Within DD-r²SCAN, an arsenic-for-nitrogen substitution adjacent to a boron-for-gallium substitution in GaN (net spin 1 μB at charge +1 and 0 μB at charge 0) is found to have a mass-weighted structural difference ΔQ = (Σ mi ΔR_i²)^½ between charge states +1 and 0 of 1.33 amu^½ Å and a largest shift in atomic position between the relaxed +1 and 0 charge states of 0.16 angstrom.
Within optB88-vdW//rev-vdW-DF2, the reaction MoHCp2* → MoCp2* + H* on Si-terminated hexagonal MoSi2(10-11) (remark: this method puts whole depositions too far uphill; the surface itself rearranges) is found to have a ΔE_rxn (species adsorbed separately) of -0.78 eV.
Within HSE, a molybdenum-for-gallium substitution in β-Ga₂O₃ (on the Ga site with 6 O neighbours at a mean 2.00 Å, net spin 2 μB at charge +1 and 3 μB at charge 0) (remark: the host also self-traps holes; from an extrapolated curve; such barriers missed their lab check, and real ones can be far lower) is found to have a ΔEb for hole capture, q = 0 (classical, from potential energy curves along the configuration coordinate) of 1.27 eV.
Within LAK on r²SCAN geometries, a Ga atom (bonded to 4 O; 3.26 Å from the defect) at an O vacancy holding one H (charge -1; as H on metal; the missing O was bonded to 2 In and 2 Zn; nearest metals Zn at 1.7 Å, Zn at 1.9 Å, In at 2.4 Å, Zn at 2.5 Å and Ga at 3.2 Å) in amorphous In-Ga-Zn-O (In:Ga:Zn = 3:1:1) (remark: such values missed their lab check; a learned potential made the glass; it may ionize in a larger cell; metals trap two of the electrons, and in HSE06 such forms are almost never as stable as charge +1; includes a lasting rearrangement of the glass) is found to have a C_Q(⁷¹Ga) of 23.4 MHz.
Within r²SCAN+rVV10, As substitutional at the Ga site of freestanding single-layer GaSe (remark: an unsure charge correction; such values missed their lab check) is found to have a transition level ε(-/2-) measured from the VBM of 2.60 eV, a transition level ε(-/2-) measured down from the CBM of -0.01 eV and a charge-state transition energy E(-1/-2) on the absolute vacuum scale of -3.48 eV.
Within RPBE//rev-vdW-DF2, RuF₅ on Ru(0001) with 11.8 preadsorbed H atoms per nm² (1.02 nm² cell) (remark: the same calculation in rev-vdW-DF2 missed its lab check on clean surfaces) is found to have an adsorption energy ΔE_ads (exothermic negative) of -1.28 eV and a change in adsorption energy relative to the clean surface (positive = weaker binding) of 1.54 eV.
Within RPBE, Ti at the coincidence interface of Rh(111) with bcc Ta(110) (one solute atom per 0.75 nm², matched at 6:5 surface cells, rotated by 19.5°, Ta strained by -0.4% and -2.4%) (remark: the same calculation in r2SCAN missed its lab check; an idealized interface, with no sites tried inside the Ta; the conductor would break within itself first) is found to have a Rice-Wang strengthening energy per solute atom (positive = strengthening, negative = embrittling), solute remaining on the Ta surface of 2.86 eV.
Within DD-PBE0 on HSE06 geometries, an iridium interstitial in beta-Si₃N₄ (charge 0, spin 1/2, about C1 symmetry, nucleus: Ir with 3 N at 2.23 to 2.43 Å and 1 Si at 2.34 Å, part of the defect and with the most spin) (remark: transition-metal guests' couplings missed their lab check; much of the isotropic part may be the PAW potential's error; the PAW potential made test molecules' isotropic parts too large; the orbital term is left out, and may be large; the isotropic part lacks core polarization) is found to have an isotropic ¹⁹³Ir hyperfine coupling a of 105 MHz.
A beryllium-for-boron substitution adjacent to a silicon-for-boron substitution in h-BN (at the measured lattice, charge -1, spin 1/2, about C1 symmetry, nucleus: N with 2 B at 1.42 to 1.43 Å and 1 Si at 1.70 Å, 1.7 Å from the atom with the most spin) was studied in r²SCAN on HSE06 geometries (remark: this charge is never the stable one), where its ¹⁴N nuclear quadrupole coupling constant equals -1.14 MHz and its local spin population from Voronoi analysis equals 0.051 electrons.
Within HSE, a rhodium-for-gallium substitution in GaP (in its lowest form at each charge) (remark: the spin is unsure; not checked against measurements) is found to have a shift of the defect formation energy on -1.5% hydrostatic volume change, q = -1, Fermi level pinned at the valence band maximum of -20 meV, a shift of the defect formation energy on +1.5% hydrostatic volume change, q = -1, Fermi level pinned at the valence band maximum of 19 meV, an E_f(ε) − E_f(0) for charge state q = -1 with EF at the VBM, biaxial strain ε = -2% in the (001) plane, most favorable orientation of -118 meV, an E_f(ε) − E_f(0) for charge state q = -1 with EF at the VBM, biaxial strain ε = +2% in the (001) plane, most favorable orientation of -114 meV, a formation energy at -1% strain under [110] uniaxial stress relative to the unstrained crystal, charge state -1, energetically most favourable orientation, Fermi level at the valence band maximum of -68 meV and a formation energy at +1% strain under [110] uniaxial stress relative to the unstrained crystal, charge state -1, energetically most favourable orientation, Fermi level at the valence band maximum of -28 meV.
A tantalum-for-gallium substitution in GaAs (in its lowest form at each charge) was studied in r²SCAN, where its lowest diagonal component of the elastic dipole tensor in its principal axes, for charge state +1 and a Fermi level at the valence band edge (positive if it swells the crystal) equals 2.9 eV, its P2 (principal elastic dipole components ordered P1 ≤ P2 ≤ P3, positive = expansive), q = +1, EF = E_VBM equals 4.8 eV and its P1 in the +1 charge state for EF = Ev (elastic dipole principal values ordered P1 ≥ P2 ≥ P3, positive for dilatation of the crystal) equals 4.8 eV.
Within DFT-LDA, a bilayer of MoSSe (Se-Mo-S from the bottom) on MoSSe (S-Mo-Se from the bottom) sliding from AbA BcB to AbA CaC stacking (at +4% biaxial strain, sites lettered from the bottom, anions in capitals) (remark: not checked against measurements; the LDA lacks long-range dispersion) is found to have a layer-layer binding energy of 13.34 meV/Å^2.
Within r²SCAN, a zirconium-for-scandium substitution adjacent to an oxygen vacancy in C-type Sc₂O₃ (charge -1, on the Sc site with 6 O at 2.08 to 2.16 Å) (remark: such values missed their lab check, which had only other elements) is found to have a Sc 2p EB(defective) − EB(pristine) in the initial-state picture for an atom 2.6 Å from the defect centre of -0.59 eV, a Sc 2p EB(defective) − EB(pristine) in the initial-state picture for an atom 2.7 Å from the defect centre of -0.91 eV, a Sc 2p EB(defective) − EB(pristine) in the initial-state picture for an atom 2.8 Å from the defect centre of -0.57 eV, a Sc 2p EB(defective) − EB(pristine) in the initial-state picture for an atom 3.5 Å from the defect centre of -0.42 eV, an initial-state Sc 2p BE shift vs. pristine bulk (one atom at 3.6 Å from the defect center, lower-valued of 2 distinct environments there) of -0.61 eV and a Sc 2p BE(defective) − BE(pristine), initial state only, single atom, higher-valued of 2 kinds of site at 3.6 Å from the defect centre of -0.14 eV.
Within HSE06 ΔSCF on r²SCAN+rVV10 geometries, a Cl atom (bonded to Si, and to Al of the surface) of intact adsorbed SiH2Cl2 on bare a-Al₂O₃ surface (coverage 0.90 per nm²) (remark: its lab check passed, but had no case like this; one small patch, and a learned potential made the glass; at best metastable, as a reacted form is lower) is found to have a BE(Cl 2p3/2) relative to E_vac of the surface prior to adsorption (single-line experimental calibration) of 206.82 eV.
the reaction Cu(hfac)(vtms)* → Cu(vtms)* + hfac* on Al-terminated θ-CuAl2(001) precovered with 1.6 CH3CH(CH2)CH3 per nm² (1.83 nm² cell, hfac: hexafluoroacetylacetonate, vtms: vinyltrimethylsilane, SiC5H12) was studied in rev-vdW-DF2 (remark: the layer has a lower arrangement that the search missed), where its dTS(Cu-O), breaking bond equals 2.83 angstrom, its absolute value of the transition-state imaginary frequency, frozen slab equals 48 cm⁻¹, its Bader charge on the adsorbate in the transition state (net) equals -2.80 e and its ZPE(TS) − ZPE(reactant state) equals -0.02 eV.
A fluorine-for-oxygen substitution adjacent to an yttrium-for-hafnium substitution in ferroelectric orthorhombic HfO₂ (charge +1, spin 1/2, on the O site with 3 Hf at a mean 2.10 Å, about C1 symmetry, nucleus: Y with 6 O at 2.19 to 2.36 Å and 1 F at 2.20 Å, part of the defect, 2.36 Å from the atom with the most spin) was studied in r²SCAN on HSE06 geometries (remark: the electron may be partly the host's own), where its local spin population from Voronoi analysis equals -0.003 electrons.
Substitutional tin adjacent to a monovacancy in Ag (in the lowest form on its migration path) was studied in RPBE (remark: a rival form or path lies close; the same calculation in PBEsol missed its lab check), where its Ω_rel equals 1.1 Å3.
B on Si's site next to Se on Si's site in diamond cubic Si [Fd-3m] (charge 0, spin 1/2, about Cs symmetry, nucleus: Si with 4 Si at 2.36 to 2.37 Å, 8.09 Å from the atom with the most spin) was studied in r²SCAN on HSE06 geometries (remark: probably depends on the cell's size), where its local spin population from Voronoi analysis equals 0.006 electrons.
Within r²SCAN, a sulfur vacancy adjacent to a sulfur vacancy in cubic ZnS (charge +2) is found to have a Q_Zn (Bader, single atom at r = 1.0 Å from the defect centre) of 0.39 e, a Q_S (Bader, single atom at r = 2.6 Å from the defect centre) of -0.94 e, a Q_S (Bader, single atom at r = 2.7 Å from the defect centre) of -0.94 e, a Q_Zn (Bader, single atom at r = 2.8 Å from the defect centre) of 0.73 e, a Zn QTAIM charge (single atom, 3.5 Å from the defect centre, lower-valued of 2 site types there) of 0.78 e and a q_Bader(Zn) for one atom 3.5 Å from the defect center (higher of 2 distinct values at this distance) of 0.90 e.
Within HSE, a Hf atom (bonded to 6 O at 1.98 to 2.15 Å; 2.5 Å from the defect's centre; 1.2 Å into the amorphous HfO2 from the interface) at an O vacancy with added H (charge +3; 1.0 Å into the amorphous HfO2 from the interface) in a stack of a-HfO₂ on a-InGaZn₄O₇ (remark: one small model of the interface; includes a wider rearrangement of the stack; atoms move off their sites; the passivant doesn't stay bonded at the defect) is found to have a net charge on Hf from ground-state IAO population analysis of 1.49 e.
Within RPBE, diffusion of the pair of substitutional S and a vacancy on Al sites along the coincidence interface of Al-terminated θ-CuAl2(001) with TiN(001) (matched at 1:4 surface cells, rotated by 0°, TiN strained by 0.3% and 0.3%) (remark: the same calculation in r2SCAN missed its lab check; an idealized interface) is found to have an Em along [010] of 0.87 eV, an Em along [-100] of 0.87 eV, a migration barrier along the easiest direction, referenced to bulk of 0.07 eV and a migration barrier in the easiest direction minus the bulk's, plus the segregation energy of -0.58 eV.
Within PBE0-D3(BJ)/SMD//B3LYP-D4, H₃PO₄-assisted hydrolysis of the Si–N bond in the silicon nitride cluster model SiF₃-NHSi(OH)₃ in aqueous solution (3 further explicit waters, etchant at 1 mol/L, associative path) (remark: this method missed its lab check) is found to have a relative Gibbs energy of the pre-reactive complex (25 °C, separated reactants as zero) of 10.5 kJ mol⁻¹, a G(TS1) − G(separated reactants) for Si–O formation at 25 °C of 26.4 kJ mol⁻¹, a G(first intermediate, adduct) − G(separated reactants) at 25 °C of 5.4 kJ mol⁻¹, a ΔG of TS2 vs. separated reactants (H transfer, 25 °C) of 19.7 kJ mol⁻¹, a Gibbs energy ΔG of the 2nd intermediate (addition complex) relative to the infinitely separated reactants at 25 °C of -16.7 kJ mol⁻¹ and a Gibbs free energy of TS3 (Si-O bond formation) relative to the separated reactants at 25 °C of 3.7 kJ mol⁻¹.
Within PBEsol ΔSCF on r²SCAN+rVV10 geometries, a surface Ta atom (bonded to H and 10 Ta, and to N of the adsorbate; 0.1 Å above the adsorbate-free surface's top heavy atom) beside the adsorbed product of the step N2H4 → NHNH2* + H* (N2H4 dissociates at a bond to H) on bare Ta(110) (coverage 0.81 per nm²) (remark: the product may have lower forms) is found to have a Ta 4f7/2 binding energy (referenced to the Fermi level, calibrated to one measured line) of 22.08 eV and a Ta 4f7/2 BE shift from the substrate signal of 0.52 eV.
The band of the O-H stretch of weakly hydrogen-bonded OH bonded to Si (one mode per cell) at the reacting site before the step O-H* + O-Ru(C5H5)* → (O)2Ru* + CpH (earlier: RuCp2 binds at O-H and loses Cp as CpH) on a-SiO₂ terminated by OH at an areal density of 4.1 nm⁻² (1.5 nm² cell) was studied in rev-vdW-DF2 (remark: such values missed their lab check in r2SCAN+rVV10; one small patch, and a learned potential made the glass), where its harmonic frequency ω equals 3634 cm⁻¹.